DFT results

* 1.4×10²¹ cm⁻³ Si-doped GaAlAs₂ (P-4m2 host, Al-site dopant fraction 12.5%), ordered alloy phase, periodic dopants in the neutral charge state, undoped r2SCAN lattice vectors, spin-orbit effects omitted: LAK on r2SCAN geometries (remark: not checked against measurements) shift of the valence band edge on doping (aligned at the host's cores) -0.071 eV, spectral weight kept by the valence band edge 99 %, share of the valence band edge on Si 0.8 %, shift of the conduction band edge on doping (aligned at the host's cores) -0.098 eV, spectral weight kept by the conduction band edge 97 %, share of the conduction band edge on Si 2.2 %
* ZnO:Nb (P6₃mc) with [Nb] = 5.9×10²⁰ cm⁻³ (1.39% of Zn sites), periodic array of neutral dopants, undoped r2SCAN lattice, site symmetry m, no SOC: DFT-r2SCAN (remark: not checked against measurements; another form is close in energy, and other methods may prefer it) shift of the valence band edge on doping (aligned at the host's cores) -0.011 eV, spectral weight kept by the valence band edge 91 %, share of the valence band edge on Nb 0.0 %, spin splitting of the valence band edge (minority minus majority) 0.001 eV, shift of the conduction band edge on doping (aligned at the host's cores) -0.029 eV, spectral weight kept by the conduction band edge 98 %
* GaN (P63mc) with Al on 6.25% of the Ga sites (2.7×10²¹ cm⁻³), periodic array of neutral dopants, at the undoped r2SCAN lattice, no spin-orbit coupling: HSE06 on r2SCAN geometries (remark: not checked against measurements) shift of the valence band edge on doping (aligned at the host's cores) -0.039 eV, spectral weight kept by the valence band edge 97 %, share of the valence band edge on Al 0.5 %, shift of the conduction band edge on doping (aligned at the host's cores) 0.050 eV, spectral weight kept by the conduction band edge 100 %, share of the conduction band edge on Al 1.1 %
* InAlP2 (P-4m2) with Be on 3.12% of the In sites (3.4×10²⁰ cm⁻³), ordered alloy, periodic array of neutral dopants, at the undoped r2SCAN lattice, no spin-orbit coupling: TASK on r2SCAN geometries (remark: not checked against measurements) shift of the valence band edge on doping (aligned at the host's cores) 0.032 eV, spectral weight kept by the valence band edge 98 %, share of the valence band edge on Be 0.3 %, shift of the conduction band edge on doping (aligned at the host's cores) 0.033 eV, spectral weight kept by the conduction band edge 99 %, share of the conduction band edge on Be 0.5 %
* InAlP₂ (P-4m2) with a substitutional Mg concentration of 3.4×10²⁰/cm³ (3.12% of Al lattice sites), ordered alloy phase, periodic dopants in the neutral charge state, undoped r2SCAN lattice vectors, spin-orbit effects omitted: TASK on r2SCAN geometries (remark: not checked against measurements) shift of the valence band edge on doping (aligned at the host's cores) 0.037 eV, spectral weight kept by the valence band edge 96 %, share of the valence band edge on Mg 0.2 %, shift of the conduction band edge on doping (aligned at the host's cores) 0.023 eV, spectral weight kept by the conduction band edge 99 %, share of the conduction band edge on Mg 0.1 %
* diamond (Fd-3m) with As on 1.56% of the C sites (2.8×10²¹ cm⁻³), periodic array of neutral dopants, at the undoped r2SCAN lattice, no spin-orbit coupling: LAK on r2SCAN geometries (remark: not checked against measurements) shift of the valence band edge on doping (aligned at the host's cores) 0.003 eV, spectral weight kept by the valence band edge 97 %, share of the valence band edge on As 2.4 %, shift of the conduction band edge on doping (aligned at the host's cores) -0.220 eV, spectral weight kept by the conduction band edge 97 %, share of the conduction band edge on As 8.4 %
* Si₃Ge (P-4m2) with a substitutional Pb concentration of 3.8×10²⁰/cm³ (1.04% of Si lattice sites), ordered-alloy crystal, periodically repeated neutral dopant, C2v site next to 2 Si and 2 Ge, fixed undoped r2SCAN cell, no spin–orbit coupling: TASK on r2SCAN geometries (remark: not checked against measurements; another form is close in energy, and other methods may prefer it) shift of the valence band edge on doping (aligned at the host's cores) 0.039 eV, spectral weight kept by the valence band edge 96 %, share of the valence band edge on Pb 2.8 %, shift of the conduction band edge on doping (aligned at the host's cores) 0.004 eV, spectral weight kept by the conduction band edge 99 %, share of the conduction band edge on Pb 0.5 %
* Ge-doped MgZnO₂ (Pmc2₁) with 3.12% of the Zn sites replaced by Ge (6.6×10²⁰ cm⁻³), ordered alloy, periodic neutral dopants, undoped r2SCAN lattice parameters, site sym. m, w/o SOC: TASK on r2SCAN geometries (remark: not checked against measurements; another form is close in energy, and other methods may prefer it) shift of the valence band edge on doping (aligned at the host's cores) 0.000 eV, spectral weight kept by the valence band edge 91 %, share of the valence band edge on Ge 0.0 %, shift of the conduction band edge on doping (aligned at the host's cores) 0.162 eV, spectral weight kept by the conduction band edge 88 %, share of the conduction band edge on Ge 3.5 %